Calculated properties

Compound	Case	Method	Ionization potential [eV]
Bi2Se2Te	sheet, +1.6% biaxial strain in its plane	LDA	6.16